DFT results

r2SCAN on HSE06 geometries gives a pair made of a vacant In site and N at the O position in cubic indium sesquioxide (charge +1, spin 1/2, on the In site with 6 O at a mean 2.19 Å, about C1 symmetry, nucleus: In with 6 O at 2.11 to 2.39 Å, 3.55 Å from the atom with the most spin) (remark: this charge is never the stable one) a quadrupole coupling eQVzz/h of ¹¹⁵In of 258 MHz and a net spin on the atom (in its Voronoi cell) of 0.003 electrons.